DFT results

H7 N1 Si2 (P2₁) was studied in r2SCAN+D4, where its density equals 1.15 g/cm³ and its energy above competing phases equals 67 meV/atom.
N1 O3 Tl1 (Pnma) was studied in r2SCAN+rVV10, where its shear modulus equals 9 GPa and its Young's modulus equals 23 GPa.
Bi1 Hg1 K1 (P6₃mc) (spin-unpolarized) was studied in hybrid DFT (HSE06), where its density equals 6.59 g/cm³.
Within r2SCAN+U, Co2 Fe1 Li3 O6 (C2/m) is found to have a density of 4.99 g/cm³ and an energy above competing phases of 76 meV/atom.
B1 Ni2 Zn1 (Cmcm) was studied in DFT (r2SCAN), where its volume equals 9.9 Å³/atom.
Within DFT (r2SCAN), Ag2CdGeSeS3 (Pmn21) is found to have an energy given off on taking up O2 of 4.50 eV per molecule and a mass that the first step takes up as O2 of 1.1 %.
Within hybrid DFT (HSE06), Ag2S3 (Cmcm) is found to have a calculated least direct gap of 1.05 eV.
Within r2SCAN+U, Fe1 Li1 O4 Sn1 (Cmc2₁) is found to have a formation energy of -1.94 eV/atom.
Within DFT (r2SCAN), Cu2MnO4 (Cmmm) is found to have a volume of 10.3 Å³/atom.
Within r2SCAN+rVV10, K5AgBi2 (R-3m) is found to have a density of 3.93 g/cm³, an energy above competing phases of 1 meV/atom and a cohesive energy of 2.06 eV/atom.
Be11 C4 N2 (C2/m) was studied in r2SCAN+rVV10, where its formation energy equals -0.53 eV/atom.
Li1 Mg1 Pd1 Sb1 (F4̄3m) was studied in DFT (r2SCAN), where its volume equals 17.2 Å³/atom.
Within HSEsol, Ag1 Na1 S3 Si1 (Cc) is found to have a calculated band gap of 3.29 eV.
Mn1 Sn1 Te4 Tl2 (I4̄2m) was studied in DFT-PBE, where its calculated band gap equals 0.54 eV.
Bi1 Cu1 Eu1 (P6₃/mmc) was studied in DFT (r2SCAN), where its shear modulus equals 31 GPa and its Young's modulus equals 77 GPa.
Na2 Pd1 Te2 (Cmc2₁) was studied in hybrid DFT (HSE06), where its volume equals 27.6 Å³/atom.
popovite (Cu₅O₂(AsO₄)₂) was studied in DFT (r2SCAN), where its formation energy equals -0.99 eV/atom.
Al1 Li3 P2 (Ibam) was studied in DFT (r2SCAN), where its volume equals 16.5 Å³/atom.
Cl6 Na3 Pb1 (P2₁/c) was studied in r2SCAN+rVV10, where its density equals 3.27 g/cm³, its energy above competing phases equals 67 meV/atom and its cohesive energy equals 3.12 eV/atom.
Fe1 O5 Rb1 S1 (P2₁) was studied in DFT (r2SCAN), where its formation energy equals -1.76 eV/atom.
VIrSi (Pnma) was studied in DFT (r2SCAN), where its largest atomic moment equals 1.80 μB, its magnetisation equals 0.00 T, its size of the spin polarisation at Fermi level equals 0.0 % and its lead of parallel spins over the best other order equals -110 meV per magnetic atom.
LiAlS2 (P41212) was studied in hybrid DFT (HSE06), where its calculated least direct gap equals 5.04 eV.
Rh2 Sb1 (Pnma) was studied in hybrid DFT (HSE06), where its calculated band gap equals 0.00 eV.
Fe1 Na1 Ni2 O6 (P1̄) was studied in DFT (r2SCAN), where its calculated least direct gap equals 0.45 eV.